Simulation summary

## V interstitial in a-Ta50C25N25, relaxed from the largest voids, mean over sites
RPBE on r2SCAN geometries results
remark: not checked against measurements; a learned potential made the glass; an estimate, as the glass settled further at some sites; the glass settled further at some sites
solution energy relative to bulk V: -0.64 eV

## iridium dioxide (P4_2/mnm), Mo diffusion via vacancies, on Ir's site, paired with a vacancy of Ir
optB86b-vdW on r2SCAN geometries results
remark: the same calculation in r2SCAN missed its lab check; a lower path may be missing
Q at fixed vacancy concentration: 3.68 eV

## zinc-blende GaSb (F-43m), interstitial Pt
hybrid DFT (HSE06) results
d_min(Pt–Ga), q = 0: 2.53 Å

## rutile germania (P4_2/mnm), Cd_{Ge} defect, charge 0, spin 1, about D2h symmetry, nucleus: Cd with 6 O at 2.04 to 2.06 Å, part of the defect and with the most spin
hybrid DFT (HSE06) results
Voronoi spin population of the atom: 0.321 electrons
N_s↑ − N_s↓ in the atom's PAW sphere: -0.034 electrons
atomic p spin population ρ_p (PAW sphere): -0.042 electrons
N_d↑ − N_d↓ in the atom's PAW sphere: 0.383 electrons
f component of the site's PAW-sphere spin magnetisation: -0.001 electrons

## 4H-silicon carbide, Si_{C}–Va_{C} center, on the hexagonal site of C and the quasi-cubic site of C, net spin 0 μB at charge 0 and 1 μB at charge -1
DD-r2SCAN results
remark: such values missed their lab check
reorganization energy in charge state 0, from the optimized geometry of charge state -1: 0.55 eV
Huang–Rhys factor in charge state 0, starting from the geometry of charge state -1: 13
ħΩ (charge 0, 0/-1 configuration coordinate): 39 meV
reorganization energy in charge state -1, from the optimized geometry of charge state 0: 0.53 eV
Huang–Rhys factor in charge state -1, starting from the geometry of charge state 0: 12
ħΩ (charge -1, 0/-1 configuration coordinate): 39 meV

## amorphous SiO2 film on amorphous InGaZnO4, O atom (bonded to 1 H at 0.97 Å and 2 In at 2.09 to 2.17 Å; bonded to the added H; 0.9 Å into the amorphous InGaZnO4 from the interface) at a Ga vacancy with added 3 H (charge 0; 3.0 Å into the amorphous InGaZnO4 from the interface) in a stack
PBEsol ΔSCF on HSE06 geometries results
remark: atoms' shifts narrowly missed their lab check; one small model of the interface; includes a wider rearrangement of the stack; an unsure alignment; atoms move off their sites
E_B − ⟨E_B⟩ for O 1s (average taken inside the amorphous InGaZnO4 without the defect): 0.97 eV
initial-state component of the O 1s binding-energy shift, referenced to the average peak position inside the pristine a-InGaZnO4: 0.11 eV
core-hole relaxation contribution to the O 1s chemical shift vs. the defect-free a-InGaZnO4 interior average: 0.86 eV

## Ni(111) whose terrace holds 1.2 Br atoms per nm², etch step *NiBr + *Br → NiBr2(g) (the Ni is an adatom, and takes Br from the terrace), 0.83 nm² cell
RPBE//r2SCAN+rVV10 results
remark: not checked against measurements; the open-shell product is less sure
ΔE to the separated products: 1.82 eV
E_des of the gaseous product: 1.93 eV

## rutile TiO2 (P42/mnm), Ni on Ti's site, net spin 0 μB at charge 0 and 1 μB at charge -1
DFT (r2SCAN) results
remark: the same atoms are lower as another defect; the spin is unsure; a lower electronic state was found; depends on the cell's size; such barriers missed their lab check, and real ones can be far lower
Marcus barrier height for electron trapping at the defect with charge 0: 0.35 eV

## the gas-phase dissociation As(NEtMe)2(OH) → As(NEtMe)2 + OH
B2GP-PLYP-D3(BJ)//ωB97X-D3(BJ) results
remark: not checked against measurements
bond strength (BDE, 0 K): 3.63 eV

## dissociation of adsorbed SiH3CH3 into adsorbed SiH2CH3 and adsorbed H on the Si-terminated (011) surface of PtSi (b < a < c setting) precovered with 15.8 Si per nm², 1.58 nm² cell
harmonic transition-state theory on rev-vdW-DF2 results
remark: this method missed its lab check on clean surfaces' barriers; the surface itself rearranges; the layer rearranges into a lower form than its reference; an adsorbed state may be short-lived; the search may have missed a lower arrangement of the layer
log10 of the site-normalized backward rate constant in s⁻¹ at unit coverages, 300 °C: -4.2

## InN(0001) with co-adsorbed H on surrounding sites, reaction CH3* + H* → CH4(g) (recombinative desorption) at two neighbouring top atoms (In-CH3 and In-H), H on three top atoms in four, 1.30 nm² cell
transition-state theory on r2SCAN+rVV10 results
remark: this method missed its lab check on barriers
lg(k/s⁻¹) at 400 °C: -0.6
lg(k/s⁻¹) at 550 °C: 1.7
lg(k/s⁻¹) at 700 °C: 3.4

## bare monoclinic ZrO2(-111), O atom (bonded to H and C, and to Zr of the surface; donating an H bond to O) of intact adsorbed EtCOOH, coverage 0.75 per nm²
HSE06 ΔSCF on r2SCAN+rVV10 geometries results
remark: its lab check passed, but had no case like this; at best metastable, as a reacted form is lower; a bond of the surface opens
O 1s core ionization energy (relative to the vacuum level of the surface with no adsorbate, calibrated using one experimental peak): 537.58 eV
O 1s BE shift from the substrate signal: 2.40 eV

## Ga7AlAs8 (F-43m), La on Al's site, an ordered alloy
DFT (r2SCAN) results
d_min(La–As), q = 0: 2.76 Å
Δr(La) from the lattice site, q = 0: 1.12 Å

## ZrC (Fm-3m), dissolved Sb, rich limits set by the pure elements or spontaneous vacancies, ignoring other compounds
PBEsol on r2SCAN geometries results
remark: the same calculation in r2SCAN missed its lab check
Q (V_C mechanism, equilibrium, Zr-rich, from the most stable site): 3.17 eV
equilibrium E_a for C-vacancy-assisted diffusion from the ground-state site, C-rich: 4.52 eV

## amorphous In-Ga-Zn oxide (In:Ga:Zn = 3:2:1), Ga atom (bonded to 4 O; 3.80 Å from the defect) at an O vacancy holding two H (charge +2; as one H on metal and a hydroxyl; the missing O was bonded to 1 In, 1 Ga and 1 Zn; nearest metals Zn at 1.9 Å, Ga at 1.9 Å, In at 2.3 Å, Ga at 3.3 Å and In at 3.7 Å)
LAK on r2SCAN geometries results
remark: such values missed their lab check; a learned potential made the glass
gallium-71 quadrupolar coupling C_Q: -18.8 MHz

## Zn-Te hydrolysis step in acidic wet etching of ZnTe (modeled by the Zn(OH)(H2O)2-TeH cluster) with aqueous H3O⁺, 3 further explicit waters, etchant at 1 mol/L, hydrolysis
ωB97M-V/SMD//B3LYP-D4 results
remark: this method missed its lab check; includes the metal's uptake of water; the metal may hold too few waters
ΔG of the reactant complex vs. separated reactants (25 °C): -39.7 kJ/mol
relative Gibbs free energy of the Zn–Te cleavage TS at 25 °C (separated reactants = 0): 0.6 kJ/mol
Gibbs free energy of the product complex relative to the separated reactants at 25 °C: -21.4 kJ/mol

## HfZrO4 (Pc), Mg on Hf's site next to interstitial H, net spin 0 μB at charge +1 and 1 μB at charge 0
hybrid DFT (HSE06) results
remark: one charge is never the lowest (negative U)
(1+/0) defect level above the top of the valence band: 1.69 eV
(1+/0) defect level below the bottom of the conduction band: 3.93 eV

## zinc(II) oxide, As_{O} defect, net spin 0 μB at charge +3 and 1 μB at charge +2
DFT (r2SCAN) results
remark: it has rearranged away from the named sites; the same atoms are lower as another defect; a lower electronic state was found; one charge is never the lowest (negative U); from an extrapolated curve; such values missed their lab check
reorganization energy in charge state +2, from the optimized geometry of charge state +3: 1.73 eV

## pentatitanium trisilicide (P6_3/mcm), S_{i} defect, under 1 bar each of H2S and H2, if no compound forms
PBEsol on rescaled r2SCAN geometries results
remark: not checked against measurements; beyond the dilute limit, so only a formal value
log10 of the sulfur solubility (atoms per host atom) at 100 °C: 39.2
log10 of the sulfur solubility (atoms per host atom) at 400 °C: 20.1
log10 of the sulfur solubility (atoms per host atom) at 800 °C: 11.4

## hydroxylated α-cristobalite SiO2(101) (single silanols, 4.9 OH/nm²), O atom (in C2H6ClO3Si; bonded to O and Si) of the adsorbed product of the step O-SiMe2Cl* + O3 → O-SiMeCl(OOOMe)* (earlier: SiMe2Cl2 binds at O-H and loses Cl as HCl), coverage 0.61 per nm²
r2SCAN ΔSCF on r2SCAN+rVV10 geometries results
remark: its lab check passed, but had no case like this; the product may have lower forms
initial-state contribution to the O 1s core-level shift relative to the substrate peak: 1.36 eV

## α-Al2O3 (R-3c), Ca on Al's site next to interstitial Cu, charge -1, spin 1/2, about C3 symmetry, nucleus: Cu with 6 O at 2.10 to 2.24 Å and 1 Al at 2.14 Å, part of the defect, 2.14 Å from the atom with the most spin
PBEsol on HSE06 geometries results
remark: transition-metal guests' couplings missed their lab check; this charge is never the stable one; the orbital term is left out, and may be large
⁶³Cu anisotropic hyperfine constant b (A∥ = a + 2b): 55.7 MHz

## wurtzite AlN (P63mc), C on N's site next to Ga on Al's site, in its lowest form at each charge
hybrid DFT (HSE06) results
remark: not checked against measurements
change in defect formation energy at -1.5% volumetric strain under hydrostatic deformation, charge state +1, Fermi level at the VBM: 127 meV
change in defect formation energy at +1.5% volumetric strain under hydrostatic deformation, charge state +1, Fermi level at the VBM: -125 meV
strain-induced shift in formation energy under +2% in-plane biaxial strain on (001), q = +1, E_F = E_VBM: -119 meV
formation energy at -1% strain under [100] uniaxial stress relative to the unstrained crystal, charge state +1, energetically most favourable orientation, Fermi level at the valence band maximum: -28 meV
formation energy at +1% strain under [100] uniaxial stress relative to the unstrained crystal, charge state +1, energetically most favourable orientation, Fermi level at the valence band maximum: -54 meV

## Sb interstitial in amorphous SiBCN with an H content of 8%, mean over cells' lowest sites
r2SCAN+rVV10 on r2SCAN geometries results
remark: not checked against measurements; the glass is a bond-switching model; the guest binds to a flaw of the glass in some cells; charge or spin leaves the guest in some cells
(3+/1+) defect level above the top of the valence band: 0.47 eV

## amorphous oxide with a metal composition of In:Ga:Zn = 1:4:1, Ga atom (bonded to 4 O; 3.49 Å from the defect) at an O vacancy holding one H (charge +1; as H on metal; the missing O was bonded to 1 In, 1 Ga and 1 Zn; nearest metals Ga at 1.9 Å, In at 2.1 Å, Zn at 2.2 Å, Ga at 3.5 Å and Zn at 3.6 Å)
DFT (r2SCAN) results
remark: not checked against measurements; a learned potential made the glass; without the cell's charged background, about 0.2 eV higher per unit of positive charge; with the core hole its sign may differ
Ga 1s binding energy shift without final-state effects, relative to the Ga average in the defect-free film: -0.06 eV
Ga 1s binding energy shift in the initial-state approximation, relative to the same atom without the defect: 0.10 eV

## an O vacancy with added 2 H near the interface of amorphous Al2O3 on amorphous SiO2, 1.2 Å into the amorphous Al2O3 from interface 1
hybrid DFT (HSE06) results
remark: one site in one model; includes a wider rearrangement of the stack; an unsure charge correction; a lower structure may be missing; not checked against measurements
E_reaction (passivation, H2 reservoir) at E_F = E_midgap of amorphous Al2O3, negative for exothermic: 0.36 eV

## wurtzite Zn0.67Mg0.33O(0001) film sandwiched between Ti-terminated TiC(111) electrodes under short-circuit conditions, 8 cation planes thick, ordered alloy with zigzag chains of the rarer cation, rock-salt TiC strained to fit the film, single domain
PBEsol on r2SCAN+rVV10 geometries results
remark: the same calculation in r2SCAN+rVV10 missed its lab check; the electrode is strained by up to 6.1%; an interface reacted; carriers spilled into the film in r2SCAN+rVV10, so barriers and fields reflect a pinned band edge, not the interface; includes any change in the interface's bonding
electron barrier change ΔΦ_n upon polarization switching (away from the electrode minus toward it): -0.97 eV

## wurtzite GaN co-doped with Mg (4.17% of cation sites) and Ge (4.17% of cation sites), stress-free, one quasi-random Ga44Mg2Ge2N48 cell, lowest unconstrained path found for polarization reversal in 48 formula units
DFT (r2SCAN) results
remark: not checked against measurements
switching barrier E_b: 110.3 meV per formula unit

## Pt(111)-supported Fe5 cluster, lowest form found, unreacted with the surface
r2SCAN+rVV10 results
remark: this method missed its lab check; includes a change of the slab's own moment; the program warned about an electronic state
cluster binding energy per atom vs. separated adatoms on the surface (positive = bound): -0.03 eV
E_(N−1) + E_1 − E_N (adsorbed clusters and isolated adatom): 0.05 eV
formation energy per atom with respect to bulk metal: 0.23 eV
binding energy per atom relative to free atoms (positive = bound): 4.65 eV
fragmentation energy into adsorbed clusters of 3 and 2 atoms: 0.10 eV

## an intermediate of the gas-phase ligand exchange GaHF2 + BH3 → GaH2F + BH2F, singlet, with both the old and the new bonds
PW6B95-D3(BJ)//ωB97X-D3(BJ) results
remark: not checked against measurements
ΔH_298 with respect to the isolated reactants: -107.0 kJ/mol

## WSi2 (C11b) (211) twin boundary with Al on W sites, substituting for W 1.6 Å from the boundary plane, one solute atom per 0.85 nm²
DFT (r2SCAN) results
remark: not checked against measurements
segregation energy from substitutional solution in the WSi2 bulk (negative when the solute is bound): -1.30 eV

## amorphous HfO2 with 6.7 OH per nm², then with OH replaced by F at 6.7 per nm², recoil ejection of HfF from the surface, kick along the outward normal to the group HfF as a whole with ligands that it shared with its neighbours, which has 4 Hf-O, 2 Hf-F and 1 F-Hf bonds to the surface and whose Hf lies 3.49 Å below the highest atom, 1.19 nm² cell at 0 K
RPBE on r2SCAN geometries results
remark: not checked against measurements; a learned potential made the glass
energy cost of removing a neutral HfF group with both fragment and surface held rigid: 18.91 eV

## (001)-oriented GaAs with a clean c(4×4)α surface, reaction InCl(g) → InCl* (adsorption of a growth species), 1.28 nm² cell
RPBE//r2SCAN+rVV10 results
remark: not checked against measurements; includes a rearrangement of the surface
reaction energy for adsorption (negative if exothermic): -0.79 eV